DFT results

compound & space group & system & method & remark & result \\
\hline
Cs2NaUCl6 & Fm-3m & Br substituting for Cl, 1 in 18 & MGGAC & - & cell spin magnetic moment 9 μB; largest on-site spin moment 2.904 μB \\
Y$_4$SnPTe$_2$ & P2/m, No. 10 & sulfur-for-tellurium substitution (S$_\text{Te}$) (site 1 of 2), sublattice concentration 1/8 & DFT-HSE06 & - & density of states within about 0.4 eV of the Fermi energy 0.251 states/eV per atom \\
AgAuCuSn & P3m1 & (11-20) surface, 8.4 Å film & DFT-PBEsol & - & electron work function 4.54 eV \\
HgZn$_2$S$_2$Se(11$\bar{2}$0) surface & R3m, No. 160 & 7.9 Å thin film & vdW-DF3-opt1 & - & theoretical band gap E$_g$ 1.38 eV \\
V$_2$Ir$_3$Al(110) surface & P4/mmm, No. 123 & 3.9 Å thin film & DFT-HSE06 & doubtful: it includes the strain energy of another functional's geometry & surface energy per unit area 2.97 J/m2 \\
W$_2$Nb$_2$VCr$_3$C$_6$ & Pm, No. 6 & - & MACE-MPA-0 (machine-learned potential) & - & heat of formation -0.22 eV/atom \\
ordered HgSe$_{0.5}$Te$_{0.5}$ & Pmn2$_1$, No. 31 & - & HSE12 & - & theoretical band gap E$_g$ 0.00 eV \\
ordered SrSe$_{0.75}$Te$_{0.25}$ & I4/mmm, No. 139 & - & DFT-PBEsol & doubtful: two programs disagree under PBEsol & theoretical band gap E$_g$ 1.90 eV \\
ScTi$_3$In$_3$ & P6$_3$/m, No. 176 & - & DFT-r2SCAN & - & cell parameter a 8.257 Å; unit-cell parameter c 4.726 Å; density ρ 6.344 g/cm^3; average nearest-neighbor distance ⟨d$_{NN}$⟩ 2.825 Å; shortest interatomic contact 2.789 Å \\
La$_4$GeP$_2$(110) surface & Cmcm, No. 63 & 8.1 Å thin film & HSEsol & - & density of states within about 0.2 eV of the Fermi energy 0.642 states/eV per atom \\
SrPt$_2$CuGa & I$\bar{4}$m2, No. 119 & cadmium-for-copper substitution (Cd$_\text{Cu}$), sublattice concentration 1/5 & DFT-r2SCAN & - & cell parameter a 4.244 Å; unit-cell parameter c 10.97 Å; doped-site bond distance d$_{avg}$, averaged over the 4 nearest neighbours 2.662 Å; volumetric strain based on volume per atom 1.985 % \\
Sn3Cl8 & P21/c & - & rVV10 & doubtful & average electron effective mass 3.08 m₀ \\
HgCr$_2$Se$_4$ & I4$_1$/amd, No. 141 & - & DFT-r2SCAN & - & cell parameter a 7.657 Å; unit-cell parameter c 10.82 Å \\
In$_2$GaAs$_2$Sb(100) surface & I$\bar{4}$m2, No. 119 & 10.7 Å thin film & DFT-r2SCAN & - & IP 4.76 eV \\
Hf$_2$Pd$_9$Bi & P4/mmm, No. 123 & neutral bismuth antisite on the palladium site (Bi$_\text{Pd}$) (site 1 of 4), 24 atoms/cell & DFT-HSE06 & - & density of states within about 0.4 eV of the Fermi energy 0.243 states/eV per atom \\
ordered Sn$_{0.4375}$Ge$_{0.375}$Si$_{0.1875}$ & Pm, No. 6 & neutral germanium monovacancy (V$_\text{Ge}$) (site 4 of 6), 32-atom cell, μ$_i$ = μ$_i$(pure element) & DFT-HSE06 & doubtful: it includes the strain energy of another functional's geometry & E$_{form}$ 1.30 eV \\